| crystal | space group | system | functional | remark | result |
|---|---|---|---|---|---|
| V2Pd | C2/m | - | hybrid DFT (HSE06) | - | theoretical energy band gap 0.00 eV |
| ordered Cd0.2Zn0.8Se | R3m | -2.25% biaxial strain in the (0001) plane, other dimensions held | DFT (PBEsol) | - | lowest zone-center optical phonon frequency (negative if imaginary) 27.59 cm⁻¹ |
| Mg2Y2LuIn | P-3m1 | - | DFT (r2SCAN) | - | volume per atom 26.3 Å3/atom |
| ruthenium tetroxide | C2/c | at 6 GPa | BEEF-vdW | - | lowest zone-center optical phonon frequency (negative if imaginary) 64.00 cm⁻¹ |
| YSbO4 | Cmmm | - | DFT (PBEsol) | without LO-TO splitting | highest-frequency Γ mode without LO–TO splitting 744 cm⁻¹ |
| Hf2Ag | I4/mmm | - | DFT (r2SCAN) | - | theoretical energy band gap 0.00 eV |
| MgCdHg2S4 | Pm | - | DD-r²SCANH+SOC | - | theoretical Eg^dir 2.083 eV |
| Nb3Ru | Pm-3n | - | OFR2 | doubtful | electronic density of states near the Fermi level (within about 0.4 eV) 0.717 states/eV per atom |
| InGaAl2N4 | Amm2 | - | r²SCAN+D4 | - | theoretical Eg^dir 2.139 eV |
| Mg4Pt3AuGa2 | C2 | +3% biaxial strain in the (001) plane, other dimensions held | HSE12s | - | electronic density of states near the Fermi level (within about 0.2 eV) 0.271 states/eV per atom; elastic strain energy 22.29 meV/atom; average in-plane stress (σxx + σyy)/2 (tensile > 0) 6.214 GPa |
| Ti4GaSn | P-6m2 | -4.5% biaxial strain in the (11-20) plane, other dimensions held | DFT (PBEsol) | without LO-TO splitting | highest-frequency Γ mode without LO–TO splitting 375 cm⁻¹ |
| Ba2Rh | Fm-3m | - | DFT (r2SCAN) | - | theoretical energy band gap 0.00 eV |
| Sc3RuRh2Ga3 | P-62m | - | PET-OMAD-S (machine-learned potential) | - | K0 126 GPa |
| Na2CaSnSTe3 | Cm | +1% biaxial strain in the (100) plane | DFT (r2SCAN) | doubtful: two programs disagree under PBEsol | cell parameter a 9.150 Å; relative change in the (100) interplanar spacing -0.990 % |
| LaRhGa | C2/m | on the lattice of LaCuGa | DFT (PBEsol) | - | electronic density of states near the Fermi level (within about 0.2 eV) 0.760 states/eV per atom; polarization-averaged intraband plasma energy 3.652 eV; mean ρ0 × λ over crystal directions 14.21 10⁻¹⁶ Ω m² |
| ordered Cd0.8Mg0.2Te | Imm2 | - | GW (G0W0@r²SCAN) | - | theoretical energy band gap 1.95 eV |
| ordered InP0.2As0.6Sb0.2 | Imm2 | - | GFN1-xTB (tight binding) | without LO-TO splitting | highest-frequency Γ mode without LO–TO splitting 324 cm⁻¹ |
| ThTlInF6 | P-6 | -1.5% biaxial strain in the (0001) plane | DFT (r2SCAN) | - | volume per atom 17.0 Å3/atom |
| ordered Ga2Si0.5Ge0.5S | I-4 | - | GAM | - | volume per atom 23.6 Å3/atom |
| Sr3OTe2 | P-3m1 | - | SevenNet-l3i5 (machine-learned potential) | - | heat of formation -1.86 eV/atom |
| CuAg | Fd-3m | on the lattice of PdAg | DFT (r2SCAN) | - | mean distance to the closest neighbouring atom 2.825 Å; average Cu-site bond length (12 nearest neighbors) 2.825 Å |
| Cs2TeCl4I2 | I4/mmm | at 3 GPa | r²SCAN+rVV10 | - | theoretical energy band gap 1.55 eV |
| In6GaAs3Sb4 | Cm | at 4 GPa | DFT (r2SCAN) | - | longest As bond length in the first coordination shell 2.622 Å; volume change -6.762 % |
| CoCu8 | I4/mmm | - | hybrid DFT (HSE06) | - | total magnetic moment per atom 0.21 μB/atom |
| In2Al5As4Sb3 | R3m | - | PBEsol+D3(BJ) | doubtful: it includes the strain energy of another functional's geometry | heat of formation -0.13 eV/atom |
| Sc2InN3 | Pmmm | - | DFT (r2SCAN) | - | heat of formation -1.42 eV/atom |
| NbSe2IBr | P-1 | - | DD-PBE0 | - | theoretical energy band gap 1.90 eV |
| ordered Cs0.75Rb0.25Br | Cmmm | - | DFT (PBEsol) | - | me* 0.37 m_0 |
| Pd5AgS | P4/mmm | - | DFT (PBEsol) | - | intrinsic resistivity at 300 K 15.9 uOhm cm |
| ordered Mn3In0.5Ga0.5C | Fm-3m | -2% uniaxial strain along [001] | PBEsol+SOC | - | total magnetic moment per atom 1.35 μB/atom |
| SrAg2Ga | R-3m | -1.6% uniaxial strain along [1-100] | r²SCAN+D3(BJ)-ATM | - | electronic density of states near the Fermi level (within about 0.2 eV) 0.465 states/eV per atom; avg. Fermi velocity vF 7.064 10⁵ m/s; elastic strain energy 1.691 meV/atom; uniaxial stress σ (positive in tension) -1.405 GPa |
| TiSiC2 | P-4m2 | - | SCAN | - | me* 0.52 m_0 |